We ran rev-vdW-DF2 on r²SCAN+rVV10 geometries on one Mo atom on free-standing monolayer 1H-MoS2 with a vacancy of one Mo and three of its S neighbours (cut from the upper face) (remark: the same calculation in r2SCAN+rVV10 missed its lab check; a lower path may be missing) and found that its energy relative to the free atom (at the transition state for passing through) is -6.17 eV and its energy relative to an adatom on the pristine sheet (at the transition state for passing through) is -4.46 eV. When Mo(C6H6)2 adsorbed on TiN(111), with a full layer of O in the places of the next N (coverage 1.08 per nm², intact) is calculated with r²SCAN+rVV10 (remark: an idealized termination), the shortest nonbonded distance from adsorbate H to surface Ti is 3.04 Å. We ran RPBE on interstitial H at the metastable form of the coincidence interface of Al3Sc(111) with N-terminated wurtzite AlN(000-1) (one solute atom per 1.16 nm², matched at 4:13 surface cells, rotated by 13.9°, AlN strained by 3.2% and 3.2%) (remark: the same calculation in r2SCAN missed its lab check; an idealized interface, with no sites tried inside the AlN; the clean interface may be only metastable; the conductor would break within itself first; the fracture surfaces are metastable) and found that its Rice-Wang change in the work of separation per solute atom (negative if embrittling) (solute on the Al3Sc fracture surface) is -0.53 eV. When H on As's site in cubic BAs (F-43m) (charge -1, 1 unpaired electron, H relaxed off the site) is calculated with DFT (r2SCAN), the distance from H to As (the 2nd to 3rd nearest As among the neighbors of H and of its starting site) is 2.69 Å, the stretching force constant between H and As (the 2nd to 3rd nearest As among the neighbors of H and of its starting site) is 1.0 eV/Å², the distance from H to B (the 4th nearest B among the neighbors of H and of its starting site) is 2.69 Å and the stretching force constant between H and B (the 4th nearest B among the neighbors of H and of its starting site) is 0.4 eV/Å². We ran DFT (r2SCAN) on nitrogen at the coherent heterophase boundary joining the (111) plane of rhodium to the (0001) plane of ruthenium (one solute per 0.75 nm² of interface, lattice-matched at 1:1 surface cells with a 0° twist, mismatch strain of -0.6% and -0.6% taken up by Ru) (remark: not checked against measurements; an idealized interface, with no sites tried inside the Ru; the host has moments that may be an artifact; the conductor would break within itself first) and found that its free-surface segregation energy from an interstitial site in bulk Rh (negative if bound) (solute on the Ru fracture surface) is -2.92 eV. When the reaction Ti(N(CH3)2)2* → Ti(N(CH3)2)* + N(CH3)2* on Al-terminated γ-TiAl(110) is calculated with harmonic transition-state theory on r²SCAN+rVV10//rev-vdW-DF2 (remark: the same calculation in rev-vdW-DF2 missed its lab check on barriers; the energy of spin polarization is rev-vdW-DF2's; the slab's lower magnetic state isn't used), the log10 of the forward rate constant in s⁻¹ (200 °C) is -0.5, the log10 of the forward rate constant in s⁻¹ (300 °C) is 1.8, the log10 of the forward rate constant in s⁻¹ (400 °C) is 3.4 and the log10 of the backward rate constant in s⁻¹ (300 °C, per site at unit coverages) is 9.8. We ran ωB97M-V//ωB97X-D3(BJ) on the gas-phase dissociation SnH3(OiPr) → SnH3 + OiPr (remark: not checked against measurements) and found that its bond dissociation energy at 0 K is 3.30 eV. When a C atom (bonded to 3 H and O) of intact adsorbed SiMe3(OMe) on bare Ir(111) (coverage 0.98 per nm²) is calculated with r²SCAN ΔSCF on r²SCAN+rVV10 geometries (remark: not checked against measurements), the core-level C 1s binding-energy shift (relative to C bonded to 3 H and O in gaseous SiMe3(OMe), after adding the adsorbate-free surface's work function) is -0.96 eV, the initial-state part of the C 1s shift (relative to C bonded to 3 H and O in gaseous SiMe3(OMe), after adding the adsorbate-free surface's work function) is 1.53 eV and the final-state (screening) part of the C 1s shift (relative to C bonded to 3 H and O in gaseous SiMe3(OMe), after adding the adsorbate-free surface's work function) is -2.49 eV. When the gas-phase dissociative ionization e⁻ + AlH(SiMe3) → AlH + SiMe3⁺ + 2 e⁻ is calculated with CCSD(T)//ωB97X-D3(BJ) (remark: not checked against measurements), the thermochemical threshold energy at 0 K is 7.75 eV. We ran PBE0-D3(BJ)//ωB97X-D3(BJ) on gaseous ClO (name: chlorine monoxide) (remark: not checked against measurements) and found that its vertical ionization energy is 10.96 eV, its vertical electron affinity is 1.94 eV and its anion vertical detachment energy is 2.21 eV. When a W monomer on bare MgO(100) is calculated with transition-state theory on HSE06//r²SCAN+rVV10 with r²SCAN+rVV10's prefactor (remark: the same calculation in r2SCAN+rVV10 missed its lab check on barriers; assumes that the spin changes freely along the path), the rate per path of hopping in the easiest direction (25 °C) is 0.058 s⁻¹, the rate per path of hopping in the easiest direction (100 °C) is 36 s⁻¹, the rate per path of hopping in the easiest direction (250 °C) is 54000 s⁻¹ and the rate per path of hopping in the easiest direction (400 °C) is 3.1e+06 s⁻¹. When the dissociation equilibrium [Sb(OH)(H<sub>2</sub>O)<sub>4</sub>]²⁺ ⇄ H⁺ + [Sb(OH)<sub>2</sub>(H<sub>2</sub>O)<sub>2</sub>]⁺ + H<sub>2</sub>O in aqueous medium is calculated with DLPNO-CCSD(T)/CBS//B3LYP-D4 plus ωB97M-V/SMD solvation with no outer waters and a literature proton hydration energy (remark: the same calculation in ωB97M-V/SMD missed its lab check; the method's mean absolute error on like measurements is 4.4 log units), the pKa at 25 °C is -10.0. We ran r²SCAN+rVV10 on an unsupported 6-cation-layer (001) slab cleaved from ferroelectric o-HfO<sub>2</sub> (Pca21) (ε<sub>biaxial</sub> = +1.5%, 1 OH⁻(ads) on P+ and 1 H⁺(ads) on P− per cell of area 27 Å², polar axis ∥ [001]) (remark: not checked against measurements; sensitive to the arrangement of H) and found that its vacuum level at the polarization's positive face minus that at its negative face is 0.28 eV. We ran optB88-vdW//rev-vdW-DF2 on the reaction TiI4(g) + 6 SiH2I2(g) → TiSi2(s) + 4 SiI4(g) + 6 H2(g) (remark: this method missed its lab check, putting depositions too far uphill) and found that its electronic reaction energy is 0.30 eV, its reaction free energy with each gas at 1 bar (200 °C) is -0.70 eV, its reaction free energy with each gas at 1 bar (300 °C) is -0.87 eV and its reaction free energy with each gas at 1 bar (400 °C) is -1.05 eV. When an F atom (in HF, which has no bond to the surface; bonded to H; accepting an H bond from O, donating an H bond to O) of reacted F2 (split into F (on Si) and HF (with H from the slab, with no bond to the surface)) on 4H-SiC(0001), with one OH on each top Si atom (coverage 1.02 per nm²) is calculated with r²SCAN ΔSCF on r²SCAN+rVV10 geometries (remark: an idealized termination; other products may be lower), the core-level F 1s binding energy (from the vacuum level of the adsorbate-free surface, calibrated to one measured line) is 690.60 eV. We ran PBE0-D3(BJ)//ωB97X-D3(BJ) on the gas-phase dissociative electron attachment e⁻ + SeMe(SMe) → SeMe + SMe⁻ (remark: not checked against measurements) and found that its thermochemical threshold energy at 0 K is 0.70 eV. When the bond scission of adsorbed SiH<sub>3</sub>CH<sub>3</sub> that gives SiH<sub>2</sub>CH<sub>3</sub>* and H* on ruthenium (0001) is calculated with harmonic transition-state theory on RPBE//rev-vdW-DF2 (remark: a bond is so stretched that an adsorbate may be little more than its pieces; it probably has a faster way to split; no saddle was found on the path; a reactant or product has no intact minimum), the log10 of the backward rate constant in s⁻¹ (300 °C, per site at unit coverages) is 3.7. When an O atom (bonded to 3 Ga; 3.73 Å from the defect) at interstitial H (charge -1; as a hydroxyl; nearest metals Ga at 2.6 Å, Ga at 2.6 Å, Ga at 2.8 Å, Ga at 2.8 Å and Ga at 2.9 Å) in amorphous Ga<sub>2</sub>O<sub>3</sub> (a-Ga<sub>2</sub>O<sub>3</sub>) is calculated with DFT (r2SCAN) (remark: not checked against measurements; a learned potential made the glass; metals trap two of the electrons, and in HSE06 such forms are almost never as stable as charge +1; without the cell's charged background, about 0.2 eV higher per unit of positive charge; with the core hole its sign may differ), the initial-state O 1s binding-energy shift (relative to its element's mean in the defect-free film) is -0.51 eV and the initial-state O 1s binding-energy shift (relative to the same atom without the defect) is 0.04 eV. When a suspended 1.65 nm diameter [10-10]-oriented nanowire of Os (P6<sub>3</sub>/mmc, hexagonal) (72 atoms per unit cell) is calculated with PBEsol on rescaled r²SCAN geometries, the density of states at the Fermi level is 0.904 states/(eV atom). We ran DFT (r2SCAN) on B-doped wurtzite Al<sub>0.67</sub>Sc<sub>0.33</sub>N with B on 2.08% of cation sites (no applied stress, one SQS realization with cell contents Al<sub>31</sub>Sc<sub>16</sub>BN<sub>48</sub>, uniformly poled (one domain)) (remark: not checked against measurements) and found that its elastic constant C11 is 307 GPa, its elastic constant C12 is 146 GPa, its elastic constant C13 is 131 GPa, its elastic constant C33 is 210 GPa and its elastic constant C44 is 103 GPa. When gaseous BH(NH2) (name: amidohydridoboron) is calculated with ωB97M-V//ωB97X-D3(BJ), the B 2p share of the orbital emptied by vertical ionization is 61 %, the B 2s share of the orbital emptied by vertical ionization is 19 %, the H 1s share of the orbital emptied by vertical ionization is 11 %, the share of the orbital emptied by vertical ionization that lies outside the free atoms' occupied shells is 8 % and the root-mean-square radius of the orbital emptied by vertical ionization is 1.4 Å. When an O atom (neighbours Ga at 1.82 Å (which has 4 O), Ga at 1.89 Å (5 O), In at 2.09 Å (5 O); 2.66 Å from the defect) at an O vacancy (charge 0; the missing O was bonded to 1 In, 2 Ga and 1 Zn; nearest metals Ga at 1.6 Å, In at 1.7 Å, Ga at 2.5 Å, Zn at 2.6 Å and In at 3.8 Å) in a-InGaZnO (In:Ga:Zn = 1:2:1) (spectral broadening 1 eV, measured ZnO peak used as the energy calibration standard) is calculated with LAK with a full core hole on r²SCAN geometries (remark: not checked against measurements; a learned potential made the glass), the peak cross-section of the O K-edge absorption (1st of 3 peaks) is 0.97 Mb, the peak cross-section of the O K-edge absorption (2nd of 3 peaks) is 0.71 Mb and the peak cross-section of the O K-edge absorption (3rd of 3 peaks) is 0.76 Mb. We ran rev-vdW-DF2//r²SCAN+rVV10 on a neutral Sn atom on Si's site in clean Si(001)-2×1, strained by +1.5% in its plane (2.44 nm² cell) (remark: r2SCAN+rVV10 missed its lab check) and found that its segregation energy from the ninth atomic layer to the top atomic layer (negative if favourable) is -1.00 eV, its segregation energy from the ninth atomic layer to the second atomic layer (negative if favourable) is -0.33 eV, its segregation energy from the ninth atomic layer to the third atomic layer (between the dimer rows) (negative if favourable) is -0.34 eV, its segregation energy from the ninth atomic layer to the fourth atomic layer (between the dimer rows) (negative if favourable) is -0.24 eV, its segregation energy from the ninth atomic layer to the fourth atomic layer (under a dimer row) (negative if favourable) is 0.12 eV and its segregation energy from the ninth atomic layer to the sixth atomic layer (negative if favourable) is -0.02 eV. We ran RPBE//rev-vdW-DF2 on the reaction Al(C2H5)2(Cp)* → Al(C2H5)(Cp)* + C2H5* on Al-terminated θ-CuAl2(001) and found that its energy of the transition state relative to the gas-phase reactant is 0.67 eV. When MoOI<sub>3</sub> adsorbed on the Si-terminated (112) surface of tetragonal MoSi<sub>2</sub> is calculated with r²SCAN+rVV10//rev-vdW-DF2 (remark: the same calculation in rev-vdW-DF2 missed its lab check on binding energies; some starts fell apart, so it may be short-lived), the harmonic free energy of adsorption at 10 Pa (200 °C) is -2.81 eV, the harmonic free energy of adsorption at 10 Pa (300 °C) is -2.50 eV and the harmonic free energy of adsorption at 10 Pa (400 °C) is -2.19 eV. We ran HSE06 on r²SCAN geometries on an O atom (bonded to 3 In and 1 Zn; 2.66 Å from the defect) at an O vacancy holding one H (charge -1; as H on metal; the missing O was bonded to 3 In and 1 Zn; nearest metals In at 1.7 Å, Zn at 2.0 Å, In at 2.5 Å, In at 2.7 Å and In at 2.8 Å) in amorphous InGaZnO4 of low density (5.53 g/cm³) (remark: such values missed their lab check; a learned potential made the glass; it may ionize in a larger cell; metals trap two of the electrons, and in HSE06 such forms are almost never as stable as charge +1; the sign means little, as η is near 1) and found that its quadrupole coupling C_Q of ¹⁷O is 2.63 MHz. We ran r²SCAN on r²SCAN+rVV10 geometries on a surface W atom (bonded to 10 W, and to N of the adsorbate; 0.2 Å above the adsorbate-free surface's top heavy atom; one of 3 alike) beside intact adsorbed HfCp(NMe2)3 on bare W(110) (coverage 0.88 per nm²) and found that its Bader charge of W (ground state) is 0.19 e, its Bader charge of W (with the core hole, counting its charge) is -0.41 e and its range of the initial-state W 4f7/2 shifts over the like atoms (highest less lowest) is 0.09 eV. When the gas-phase dissociative electron attachment e⁻ + TiCpMe → TiCp⁻ + CH3 is calculated with B2GP-PLYP-D3(BJ)//ωB97X-D3(BJ) (remark: not checked against measurements; a ground state's spin is unsure), the thermochemical threshold energy at 0 K is 2.51 eV. When V_O defect in amorphous In-Ga-Zn oxide, In/Ga/Zn = 2/3/1 (mean over 4 sites with 2 In + 1 Ga + 1 Zn around the O site, Fermi level at the conduction band minimum, against ½O2) is calculated with hybrid DFT (HSE06) (remark: a learned potential made the glass; not checked against measurements), the formation energy (charge +2) is 2.87 eV. When a C atom (bonded to 3 H and C) of intact adsorbed EtSH on clean NiAl(110) (surface coverage 1.08 nm⁻²) is calculated with r²SCAN on r²SCAN+rVV10 geometries, the Bader charge of C (ground state) is 0.04 e. We ran a collision-limit estimate on r²SCAN-D4//PBE0-D3(BJ) on the gas-phase reaction SiF3(OtBu) → SiF2(OtBu) + F (remark: not checked against measurements) and found that its log10 of an upper bound on the high-pressure rate constant in s⁻¹ (200 °C) is -55.9, its log10 of an upper bound on the high-pressure rate constant in s⁻¹ (300 °C) is -43.0 and its log10 of an upper bound on the high-pressure rate constant in s⁻¹ (400 °C) is -34.0. When the reaction O-H* + CoCp(CO)2 → O-Co(CO)2* + CpH (CoCp(CO)2 = dicarbonyl(cyclopentadienyl)cobalt) on Cu native-oxide surrogate, Cu<sub>2</sub>O(100) with 5.6 bridging OH per square nanometer (A = 1.43 nm², P = 10 Pa) is calculated with transition-state theory on HSE06-D3(BJ)//r²SCAN+rVV10 (remark: r2SCAN+rVV10 missed its lab check on sticking probabilities; its electronic state is in doubt; with estimated vibrations), the log10 of the rate constant of the reaction from the adsorbed state in s⁻¹ (250 °C) is -5.1.